Formula	Space group	measured	Theory	Bulk modulus B [GPa]
W	Im-3m	bulk modulus 312 GPa	DFT-PBEsol	326
trigonal Nb6WC2N5	P3m1	-	MACE-MPA-0 (machine-learned potential)	326
tetragonal SnSiO4	P-42_1m	-	DFT-r2SCAN	246
orthorhombic KNaCr2F8	Immm	-	PET-OMat-S (machine-learned potential)	39
trigonal Mg4TiSiO8	P3m1	-	SevenNet-l3i5 (machine-learned potential)	105
orthorhombic Sc2InAl3N6	Amm2	-	PET-MAD-S 1.6 (machine-learned potential)	215
tetragonal Ti6InAlC2	P4/mmm	-	PET-OMAD-S (machine-learned potential)	146
hexagonal HfMoCN	P-6	-	MACE-MPA-0 (machine-learned potential)	241
tetragonal Mg2CdZnO4	P4mm	-	SevenNet-l3i5 (machine-learned potential)	129
aluminum antimonide (AlSb)	-	bulk modulus 59.2 GPa (298 K, adiabatic)	DFT-PBEsol	54
tetragonal Pd3Ag2Cu7	P-4m2	-	PET-OMat-S (machine-learned potential)	137
antiperovskite La3InC	-	-	DFT-PBE	56